Computed values

Compound & Case & Theory & Remark & Isotropic hyperfine constant a(²⁹Si) [MHz] & Anisotropic HF interaction constant b for ²⁹Si (defined by A∥ = a + 2b) [MHz] \\
\hline
3C-SiC & Si$_\text{i}$ center, 3C polytype, charge +2, spin 1, about C3v symmetry, nucleus: Si with 4 C at 1.82 to 2.01 Å and 1 Si at 2.38 Å, 2.38 Å from the atom with the most spin, mean of 3 alike & r²SCAN on HSE06 geometries & the ground state is unsure; the cell is far too small for this state; the isotropic part lacks core polarization & -3.79 & -0.73 \\
Si & Se$_\text{Si}$–Au$_\text{Si}$ center, charge +1, spin 1, about C3v symmetry, nucleus: Si with 4 Si at 2.34 to 2.36 Å, 3.86 Å from the atom with the most spin, mean of 6 alike & PBEsol on HSE06 geometries & the ground state is unsure; the isotropic part lacks core polarization & -7.57 & -2.01 \\